Computed values

Task: estimate the r2SCAN with semicore states result for an In atom (bonded to 6 O at 2.11 to 2.35 Å) (the lower in coupling of 2 such) in amorphous In2O3 (defect-free, quenched sample 5) (remark: such values missed their lab check, which had only other elements; a learned potential made the glass).
Answer: ¹¹⁵In quadrupolar coupling constant C_Q -135 MHz

Task: estimate the HSE06 on r2SCAN geometries result for an In atom (bonded to 6 O; 3.78 Å from the defect) at an O vacancy (charge +2; the missing O was bonded to 3 In; nearest metals In at 1.8 Å, In at 2.1 Å, In at 2.5 Å, In at 3.3 Å and Ga at 3.3 Å) in a-In-Ga-O (cation ratio In:Ga = 2:1) (remark: such values missed their lab check, which had only other elements; a learned potential made the glass; includes a lasting rearrangement of the glass; the sign means little, as η is near 1).
Answer: ¹¹⁵In quadrupolar coupling constant C_Q -118 MHz

Q: What does HSE06 on r2SCAN geometries give for an In atom (bonded to 6 O; 3.64 Å from the defect) at an O vacancy (charge +2; the missing O was bonded to 4 In; nearest metals In at 2.0 Å, In at 2.6 Å, In at 2.6 Å, In at 2.7 Å and In at 3.6 Å) in amorphous indium gallium zinc oxide with an atomic ratio of In:Ga:Zn = 4:1:1 (remark: such values missed their lab check, which had only other elements; a learned potential made the glass; includes a lasting rearrangement of the glass)?
A: The ¹¹⁵In quadrupolar coupling constant C_Q is 121 MHz.

Q: What does LAK on r2SCAN geometries give for an In atom (bonded to 7 O at 2.07 to 2.44 Å) in amorphous indium gallium zinc oxide with an atomic ratio of In:Ga:Zn = 2:1:1 (defect-free, melt-quenched sample 8) (remark: such values missed their lab check, which had only other elements; a learned potential made the glass; the sign means little, as η is near 1)?
A: The ¹¹⁵In quadrupolar coupling constant C_Q is -253 MHz.

Q: What does r2SCAN give for an In atom (bonded to 5 O; 3.01 Å from the defect) at interstitial H (charge -1; as H on metal; nearest metals In at 1.9 Å, In at 2.0 Å, In at 3.0 Å, Zn at 3.5 Å and Zn at 3.6 Å) in amorphous In-Ga-Zn oxide (In:Ga:Zn = 2:1:3) (remark: such values missed their lab check, which had only other elements; a learned potential made the glass; usually not the lowest form at this charge; includes a lasting rearrangement of the glass; the sign means little, as η is near 1)?
A: The ¹¹⁵In quadrupolar coupling constant C_Q is -198 MHz and the asymmetry parameter of the nuclear quadrupole interaction is 0.94.

Q: What does LAK on r2SCAN geometries give for an In atom (bonded to 5 O at 2.02 to 2.64 Å) in a-In-Zn-O (cation ratio In:Zn = 2:1) (defect-free, melt-quenched sample 3) (remark: such values missed their lab check, which had only other elements; a learned potential made the glass)?
A: The ¹¹⁵In quadrupolar coupling constant C_Q is 388 MHz.

Q: What does LAK on r2SCAN geometries give for an In atom (bonded to 6 O at 2.08 to 2.31 Å) in amorphous In-Ga oxide (In:Ga = 3:1) (defect-free, quenched sample 5) (remark: such values missed their lab check, which had only other elements; a learned potential made the glass)?
A: The ¹¹⁵In quadrupolar coupling constant C_Q is -113 MHz.

Task: estimate the r2SCAN result for an In atom (bonded to 6 O; 3.82 Å from the defect) at an O vacancy (charge +2; the missing O was bonded to 2 Ga and 1 Zn; nearest metals Zn at 2.1 Å, Ga at 2.4 Å, Zn at 2.9 Å, Ga at 2.9 Å and In at 3.1 Å) in amorphous InGaZnO4 (remark: such values missed their lab check, which had only other elements; a learned potential made the glass).
Answer: ¹¹⁵In quadrupolar coupling constant C_Q -155 MHz and asymmetry parameter of the nuclear quadrupole interaction 0.53

Task: estimate the LAK on r2SCAN geometries result for an In atom (bonded to 5 O; 3.46 Å from the defect) at interstitial H (charge -1; as H on metal; nearest metals In at 1.8 Å, In at 1.9 Å, In at 3.1 Å, In at 3.3 Å and Ga at 3.4 Å) in amorphous In-Ga-Zn oxide (In:Ga:Zn = 3:1:1) (remark: such values missed their lab check, which had only other elements; a learned potential made the glass; usually not the lowest form at this charge).
Answer: ¹¹⁵In quadrupolar coupling constant C_Q 113 MHz

Q: What does LAK on r2SCAN geometries give for an In atom (bonded to 6 O at 2.10 to 2.54 Å) in amorphous indium gallium zinc oxide with an atomic ratio of In:Ga:Zn = 1:1:2 (defect-free, melt-quenched sample 7) (remark: such values missed their lab check, which had only other elements; a learned potential made the glass)?
A: The ¹¹⁵In quadrupolar coupling constant C_Q is -244 MHz.

Task: estimate the r2SCAN with semicore states result for an In atom (bonded to 6 O at 2.10 to 2.32 Å) in amorphous In-Zn oxide (In:Zn = 1:1) (defect-free, quenched sample 7) (remark: such values missed their lab check, which had only other elements; a learned potential made the glass).
Answer: ¹¹⁵In quadrupolar coupling constant C_Q -179 MHz

Q: What does HSE06 on r2SCAN geometries give for an In atom (bonded to 4 O; 3.70 Å from the defect) at an O vacancy (charge +2; the missing O was bonded to 4 Zn; nearest metals Zn at 1.9 Å, Zn at 2.1 Å, Zn at 2.4 Å, Zn at 2.9 Å and Zn at 2.9 Å) in a-In-Zn-O (cation ratio In:Zn = 1:3) (remark: such values missed their lab check, which had only other elements; a learned potential made the glass)?
A: The ¹¹⁵In quadrupolar coupling constant C_Q is -253 MHz.

Q: What does LAK on r2SCAN geometries give for an In atom (bonded to 4 O; 3.60 Å from the defect) at an O vacancy holding two H (charge +2; as one H on metal and a hydroxyl; the missing O was bonded to 3 In; nearest metals In at 2.0 Å, In at 2.1 Å, In at 2.3 Å, Zn at 3.4 Å and In at 3.6 Å) in a-In-Zn-O (cation ratio In:Zn = 5:1) (remark: such values missed their lab check, which had only other elements; a learned potential made the glass)?
A: The ¹¹⁵In quadrupolar coupling constant C_Q is 244 MHz.

Q: What does HSE06 on r2SCAN geometries give for an In atom (with a share of the trapped electrons; neighbours O at 2.07, 2.12, 2.14 and 2.16 Å; nearest metal In at 3.02 Å; 1.91 Å from the defect) at an O vacancy (charge 0; the missing O was bonded to 2 In and 2 Zn; nearest metals In at 1.8 Å, In at 1.9 Å, Zn at 2.0 Å, Zn at 2.6 Å and Ga at 3.7 Å) in amorphous indium gallium zinc oxide with an atomic ratio of In:Ga:Zn = 5:1:6 (remark: such values missed their lab check, which had only other elements; a learned potential made the glass)?
A: The ¹¹⁵In quadrupolar coupling constant C_Q is 93 MHz and the asymmetry parameter of the nuclear quadrupole interaction is 0.77.

Task: estimate the r2SCAN result for an In atom (bonded to 5 O; to 6 O without the defect; 3.99 Å from the defect) at an O vacancy (charge +2; the missing O was bonded to 4 In; nearest metals In at 2.3 Å, In at 2.5 Å, In at 2.5 Å, In at 3.1 Å and In at 3.6 Å) in amorphous indium gallium zinc oxide with an atomic ratio of In:Ga:Zn = 10:1:1 (remark: such values missed their lab check, which had only other elements; a learned potential made the glass).
Answer: ¹¹⁵In quadrupolar coupling constant C_Q 312 MHz and asymmetry parameter of the nuclear quadrupole interaction 0.38

Q: What does r2SCAN give for an In atom (bonded to 5 O; to 6 O without the defect; 2.63 Å from the defect) at an O vacancy (charge +2; the missing O was bonded to 2 In and 1 Zn; nearest metals Zn at 2.2 Å, In at 2.6 Å, In at 2.6 Å, Zn at 2.9 Å and In at 3.1 Å) in amorphous indium gallium zinc oxide with an atomic ratio of In:Ga:Zn = 3:1:2 (remark: such values missed their lab check, which had only other elements; a learned potential made the glass)?
A: The ¹¹⁵In quadrupolar coupling constant C_Q is -282 MHz and the asymmetry parameter of the nuclear quadrupole interaction is 0.84.